{"formula": "Hf₃SiO₈", "sg": "I4̄2m, no. 121", "xc": "r²SCAN", "calculated E_gap [eV]": 5.15}
{"formula": "Ba₅SrO₆ (barium strontium oxide)", "sg": "C2/m, no. 12", "xc": "the RPA on formation and cohesion (on r2SCAN's orbitals)", "RPA atomization energy per atom [eV/atom]": 4.93, "RPA formation energy [eV/atom]": -2.83}
{"formula": "ScInS₃ (scandium indium sulfide)", "sg": "Cmc2₁, no. 36", "xc": "HSE06+D3", "net magnetization [μ_B/atom]": 0.00}
{"formula": "LiCuTe (lithium copper telluride)", "sg": "F4̄3m, no. 216", "xc": "the relaxation of a second structure type (r2SCAN)", "calculated Kohn–Sham gap of the ZrBeSi-type polymorph relative to the original structure [eV]": -0.33, "change in volume ΔV/V_0 upon adopting the ZrBeSi prototype structure [%]": 9.5}
{"formula": "NiVO₄ (nickel vanadium oxide)", "sg": "C2/c, no. 15", "xc": "r²SCAN", "net magnetization [μ_B/atom]": 0.00}
{"formula": "NaTa₃N₅ (sodium tantalum nitride)", "sg": "Cmcm, no. 63", "case": "(100)-oriented surface", "xc": "r²SCAN", "surface energy σ [J/m2]": 1.20}
{"formula": "Mn₃B (manganese boride)", "sg": "Pnma, no. 62", "xc": "r²SCAN", "formation enthalpy [eV/atom]": -0.22}
{"formula": "Fe-Pt compound Fe₂Pt₃", "sg": "Fdd2, no. 43", "xc": "r2SCAN+DMFT at 600 K with a fixed double counting, paramagnetic", "energy gap from paramagnetic DMFT [eV]": 0.0, "maximum instantaneous local moment along a single axis (DMFT) [Bohr magnetons]": 2.91, "largest long-time local moment (z component, paramagnetic DMFT) [Bohr magnetons]": 2.72}
{"formula": "NiCoS₄ (nickel cobalt sulfide)", "sg": "P2₁/c, no. 14", "xc": "r²SCAN", "average volume per atom [Å3/atom]": 14.7}
{"formula": "half-Heusler MgPtSb", "sg": "F4̄3m, no. 216", "xc": "r²SCAN", "relative total energy ΔE of the ZrBeSi-type polymorph [meV/atom]": 348}
{"formula": "ZrFe4Al8", "sg": "I4/mmm", "xc": "r²SCAN", "mass density [g/cc]": 4.81, "energy relative to competing phases [meV/atom]": -30, "crystal binding energy relative to isolated atoms [eV/atom]": 4.46, "DOS(E_F) [per eV per atom]": 0.42}
{"formula": "GaSiO₃", "sg": "P3̄1m, no. 162", "xc": "AFQMC on cohesion (against r2SCAN)", "AFQMC correction to E_coh [eV/atom]": 0.03}